{"formula": "PtPdSi", "sg": "I4̄m2", "xc": "DFT (PBEsol)", "density of states within about 0.2 eV of the Fermi energy [states/eV per atom]": 0.439, "avg. Fermi velocity vF [10⁵ m/s]": 6.731}
{"formula": "SnSSe", "sg": "P6₃mc", "case": "atomically thin sheet, number of layers: 4", "xc": "DFT-LDA", "calculated lowest direct band-gap energy E_dir [eV]": 0.681}